DFT results

Formula  System  Functional  Remark  Initial-state ΔBE(O 1s) vs. the O mean in the defect-free film [eV]  Initial-state ΔBE(O 1s) vs. the same atom without the defect [eV]
In-Zn-O in the amorphous phase (In:Zn at. ratio 5:1)  O atom (bonded to 4 In; 3.35 Å from the defect) (the lower in shift of 2 such) at an O vacancy with one H 3.7 Å away (charge -1; as H on metal; the missing O was bonded to 3 In; the metals nearest to the vacant site are In at 1.9 Å, In at 2.0 Å, In at 2.4 Å, In at 2.7 Å and Zn at 4.0 Å)  DFT-r2SCAN  not checked against measurements; a learned potential made the glass; the structure isn't a minimum in HSE06; it may ionize in a larger cell; metals trap two of the electrons, and in HSE06 such forms are almost never as stable as charge +1; without the cell's charged background, about 0.2 eV higher per unit of positive charge; with the core hole its sign may differ  0.22  0.10